{"formula": "SrZnOS (strontium zinc oxysulfide)", "sg": "P63mc, hexagonal", "xc": "MS0", "volume [Å³ per atom]": 19.4}
{"formula": "Ba2Sb2O5", "sg": "P21/c, monoclinic", "xc": "DFT (r2SCAN)", "volume [Å³ per atom]": 18.0}
{"formula": "SrZrCu2Zn2", "sg": "P-3m1", "xc": "GAM", "formation energy [eV per atom]": 0.04}
{"formula": "SnSi4O9", "sg": "C2, monoclinic", "xc": "DFT (PBEsol)", "calculated band gap [eV]": 3.39}
{"formula": "Sc2S3 (scandium(III) sulfide)", "sg": "C2/m, monoclinic", "case": "uniaxial strain ∥ [010]: -2.25%", "xc": "DFT (PBEsol)", "remark": "without LO-TO splitting", "highest zone-center phonon [cm⁻¹]": 377}
{"formula": "NbAuLi", "sg": "Cmme, orthorhombic", "case": "lattice parameters set to NbAuAg values", "xc": "DFT (r2SCAN)", "density of states within about 0.2 eV of the Fermi level [states/eV per atom]": 0.448}
{"formula": "YOBr", "sg": "P4/nmm", "xc": "r²SCAN+SOC", "calculated band gap [eV]": 4.98}
{"formula": "CrCo2In", "sg": "Fm-3m, cubic", "case": "lattice parameters set to TiCo2In values", "xc": "r²SCAN+rVV10", "magnetic moment [μB per atom]": 1.06, "expt.": "unstrained CrCo2In (Fm-3m): saturation moment per atom 0.295 μB (at 4.2 or 5 K)"}
{"formula": "Nb5Ag", "sg": "Cmmm, orthorhombic", "case": "lattice parameters set to Nb5Cu values", "xc": "DFT (PBEsol)", "remark": "without LO-TO splitting", "highest zone-center phonon [cm⁻¹]": 250}
{"formula": "In2BNAs2", "sg": "Cm", "xc": "DFT (PBEsol)", "formation energy [eV per atom]": -0.02}
{"formula": "Sn2Sb2Te4Se", "sg": "Cm", "xc": "MACE-MPA-0 (machine-learned potential)", "highest zone-centre vibration of the computed cell [cm⁻¹]": 148.6, "energy of mixing from Sn2Sb2Se5 and Sn2Sb2Te5 in the Cm structure [meV/atom]": 10.34}
{"formula": "CaScCu2Pb2", "sg": "P-3m1, trigonal", "case": "(0001) biaxial strain, ε = +1.5%", "xc": "hybrid DFT (HSE06)", "density of states within about 0.2 eV of the Fermi level [states/eV per atom]": 0.335, "mean in-plane stress, positive in tension [GPa]": 2.239}
{"formula": "Ca4BiTe2Br", "sg": "I4/mmm, tetragonal", "case": "under 2 GPa", "xc": "SOGGA11", "calculated smallest direct gap [eV]": 1.060}
{"formula": "Na2MnSnTe4", "sg": "P-4, tetragonal", "xc": "hybrid DFT (HSE06)", "remark": "doubtful: it relaxed to a cell whose proportions differ from the given one's by over 8%", "hole mass (harmonic mean over directions) [m_e]": 0.626, "largest spin moment on one atom [μB]": 4.610}
{"formula": "Sr2Fe2OS2F2", "sg": "I4/mmm, tetragonal", "xc": "r²SCAN+rVV10", "magnetic moment [μB per atom]": 0.89}
{"formula": "CdTl4Sb4Te", "sg": "R3m", "xc": "hybrid DFT (HSE06)", "formation energy [eV per atom]": -0.04}
{"formula": "Ti2Pd2InGa", "sg": "P-6m2, hexagonal", "xc": "DFT (PBEsol)", "resistivity from phonons at 300 K (in the basal plane) [μΩ cm]": 83.75, "resistivity from phonons at 300 K (along c) [μΩ cm]": 27.56, "electron-phonon coupling constant λ": 0.801, "electrons' mean free path at 300 K [nm]": 2.572}
{"formula": "Li2O (lithium oxide)", "sg": "P42/mnm, tetragonal", "xc": "DFT (r2SCAN)", "calculated smallest direct gap [eV]": 4.236}
{"formula": "PbBiO2F", "sg": "P21/m, monoclinic", "xc": "EV93", "remark": "doubtful", "hole mass (harmonic mean over directions) [m_e]": 2.117}
{"formula": "Pt4SeS3", "sg": "I-42m", "xc": "DFT (r2SCAN)", "volume [Å³ per atom]": 19.4}
{"formula": "ScIn2N3", "sg": "Cmc21, orthorhombic", "xc": "DD-r²SCANH", "calculated smallest direct gap [eV]": 2.163}
{"formula": "W3MoC4", "sg": "P-6m2, hexagonal", "xc": "LDA (VWN)", "density of states within about 0.2 eV of the Fermi level [states/eV per atom]": 0.170}
{"formula": "SrZnGa2O5", "sg": "C2, monoclinic", "xc": "DFT (r2SCAN)", "remark": "without LO-TO splitting", "highest zone-center phonon [cm⁻¹]": 780}
{"formula": "Sr2Cu2HgO2Se2", "sg": "I4/mmm, tetragonal", "xc": "HISS", "lowest optical phonon at the zone centre (negative if imaginary) [cm⁻¹]": -105.8}
{"formula": "Sn3Ge2Si", "sg": "P3m1, trigonal", "xc": "DFT (r2SCAN)", "calculated band gap [eV]": 0.00}
{"formula": "quaternary Heusler TiFeCoAl", "xc": "DFT (r2SCAN)", "formation energy [eV per atom]": -0.49}
{"formula": "TaV2Pd9", "sg": "P-3m1, trigonal", "xc": "DFT (PBEsol)", "magnetic moment [μB per atom]": 0.29}
{"formula": "Mo3WO12", "sg": "P1, triclinic", "case": "(001) biaxial strain, ε = -3%", "xc": "r²SCAN+SOC", "volume [Å³ per atom]": 12.7}
{"formula": "SrLaAuIn", "sg": "F-43m, cubic", "xc": "DFT (PBEsol)", "formation energy [eV per atom]": -0.54}
{"formula": "CdIr2Sn2", "sg": "P-3m1, trigonal", "case": "+3% biaxial strain in (0001), no Poisson relaxation", "xc": "CHGNet 0.3.0 (machine-learned potential)", "energy relative to the unstrained cell [meV/atom]": 22.03, "mean in-plane stress, positive in tension [GPa]": 6.002}
{"formula": "Ti3N2", "sg": "R-3c, rhombohedral", "xc": "PET-OMat-S (machine-learned potential)", "formation energy [eV per atom]": -1.51}
{"formula": "CsKRb2Mg4P4", "sg": "I4mm, tetragonal", "xc": "r²SCAN+D3(BJ)-ATM", "static dielectric constant": 10.1}